amorphous MoO3 with 4.1 OH per nm² (a model of molybdenum's native oxide), tricarbonyl(trimethylenemethane)ruthenium adsorbed on a full inhibitor layer of ethanol (bound by EtOH + OH* → C2H5O* + H2O; 3.4 per nm²), less one molecule per cell,, 1.46 nm² cell; transition-state theory on HSE06-D3(BJ)//r2SCAN+rVV10 (remark: not checked against measurements; one patch of a glass that a learned potential made; with estimated vibrations); Arrhenius parameter Ea of molecular desorption at 250 °C: 0.68 eV; base-10 logarithm of the rate constant for desorption of the intact molecule in s⁻¹ at 150 °C: 9.5; base-10 logarithm of the rate constant for desorption of the intact molecule in s⁻¹ at 250 °C: 11.0; base-10 logarithm of the rate constant for desorption of the intact molecule in s⁻¹ at 350 °C: 12.1
amorphous SiO2 with 4.1 OH/nm², bis(ethylcyclopentadienyl)ruthenium adsorbed on a full inhibitor layer of benzoic acid (bound by PhCOOH + OH* → C7H5O2* + H2O; 3.4 per nm²), 1.45 nm² surface unit cell; transition-state theory on optB88-vdW//r2SCAN+rVV10 (remark: not checked against measurements; one patch of a glass that a learned potential made; the slab has a lower form; with estimated vibrations); Arrhenius parameter Ea of molecular desorption at 250 °C: 0.98 eV; base-10 logarithm of the rate constant for desorption of the intact molecule in s⁻¹ at 150 °C: 6.5; base-10 logarithm of the rate constant for desorption of the intact molecule in s⁻¹ at 250 °C: 8.8; base-10 logarithm of the rate constant for desorption of the intact molecule in s⁻¹ at 350 °C: 10.3
bare Ru(0001) slab, tris(acetylacetonato)ruthenium adsorbed on a full inhibitor layer of aniline (bound by aniline → C6H6N* + ½ H2; 1.9 per nm²), 1.57 nm² surface unit cell; transition-state theory on r2SCAN+rVV10 (remark: not checked against measurements; it binds more strongly between the inhibitors; rates may be too high at low temperature; with estimated vibrations); Arrhenius parameter Ea of molecular desorption at 250 °C: 0.95 eV; log₁₀ of the Arrhenius prefactor for desorption of the intact molecule, in s⁻¹, at 250 °C: 19.6; base-10 logarithm of the rate constant for desorption of the intact molecule in s⁻¹ at 150 °C: 8.3; base-10 logarithm of the rate constant for desorption of the intact molecule in s⁻¹ at 250 °C: 10.5; base-10 logarithm of the rate constant for desorption of the intact molecule in s⁻¹ at 350 °C: 11.9
bare TiN(100), tricarbonyl(trimethylenemethane)ruthenium adsorbed on a full inhibitor layer of diethyl sulfide (bound by Et2S → C2H5S* + C2H5*; 2.2 per nm²), 1.78 nm² cell; transition-state theory on rev-vdW-DF2//r2SCAN+rVV10 (remark: not checked against measurements; its electronic state is in doubt; with estimated vibrations); Arrhenius parameter Ea of molecular desorption at 250 °C: 0.80 eV; base-10 logarithm of the rate constant for desorption of the intact molecule in s⁻¹ at 150 °C: 9.9; base-10 logarithm of the rate constant for desorption of the intact molecule in s⁻¹ at 250 °C: 11.7; base-10 logarithm of the rate constant for desorption of the intact molecule in s⁻¹ at 350 °C: 12.9